interstitial H near the interfaces of the HfO2/SiO2/Si(110) structure, 0.1 Å into the Si from interface 1, the upper (110) face of Si against SiO2, bonded to 1 O at charge +1, bonded to 1 Si at charge -1
functional: HISS
remark: one site in one model; its depth differs with its charge; the same calculation in HSE06 missed its lab check
thermodynamic transition level ε(+1/-1) relative to the Si valence band maximum: 1.28 eV

V_Si near the Si3N4/Si(001) interface, in the silicon, 1.2 Å away from interface 1
functional: DFT (r2SCAN)
remark: one site in one model; one charge is only metastable; includes a wider rearrangement of the stack; the carrier is trapped on other atoms nearby; the same calculation in HSE06 missed its lab check
thermodynamic transition level ε(-1/-2) relative to the Si valence band maximum: 0.81 eV